Calculated properties

Crystal  Space group  Case  Theory  Computed E<sub>g</sub> (direct) [eV]
SiPH<sub>6</sub>F  R3m  -  HSE06+D3  6.483
GeSn<sub>3</sub>S<sub>7</sub>Se  R3m  constrained to the HfSn<sub>3</sub>S<sub>7</sub>Se lattice  HSE06  1.654